- rhombohedral HfSc<sub>2</sub>CaS<sub>6</sub> (R3): r2SCAN (remark: signs depend on the cell's orientation) piezo coefficient d11 -3.0 pC/N, piezo coefficient d14 1.3 pC/N, piezo coefficient d15 -2.5 pC/N, piezo coefficient d22 -0.8 pC/N, piezo coefficient d31 -1.0 pC/N, piezo coefficient d33 2.2 pC/N
- Ga3AlN4 (Pm): r2SCAN (remark: signs depend on the cell's orientation) piezo coefficient d11 2.9 pC/N, piezo coefficient d12 -1.5 pC/N, piezo coefficient d13 -1.4 pC/N, piezo coefficient d15 0.0 pC/N, piezo coefficient d24 0.3 pC/N, piezo coefficient d26 -3.0 pC/N
- triclinic TiCrO<sub>3</sub> (P1): r2SCAN+U and HSE06 (remark: signs depend on the cell's orientation) piezo coefficient d31 0.2 pC/N, piezo coefficient d32 -0.8 pC/N, piezo coefficient d33 0.8 pC/N, piezo coefficient d34 -0.4 pC/N, piezo coefficient d35 -2.0 pC/N, piezo coefficient d36 -1.4 pC/N
- triclinic MgMo<sub>2</sub>O<sub>10</sub>P<sub>2</sub> (P1): r2SCAN+U and HSE06 (remark: signs depend on the cell's orientation) piezo coefficient d21 0.5 pC/N, piezo coefficient d22 3.8 pC/N, piezo coefficient d23 -1.6 pC/N, piezo coefficient d24 -0.4 pC/N, piezo coefficient d25 2.0 pC/N, piezo coefficient d26 1.6 pC/N
- YTiSbO6 (P312): r2SCAN (remark: signs depend on the cell's orientation) piezo coefficient d14 -4.9 pC/N, piezo coefficient d22 0.9 pC/N
- Mg2Cd3Se5 (I-4m2): r2SCAN+rVV10 and r2SCAN (remark: signs depend on the cell's orientation) piezo coefficient d15 -9.8 pC/N, piezo coefficient d31 -5.4 pC/N
- defect chalcopyrite mercury selenogallate (I-4): r2SCAN+rVV10 and r2SCAN (remark: signs depend on the cell's orientation) piezo coefficient d14 8.4 pC/N, piezo coefficient d15 -4.2 pC/N, piezo coefficient d31 -1.4 pC/N, piezo coefficient d36 8.4 pC/N
- chalcopyrite-type CuPN<sub>2</sub>: r2SCAN (remark: signs depend on the cell's orientation) piezo coefficient d14 1.4 pC/N, piezo coefficient d36 0.9 pC/N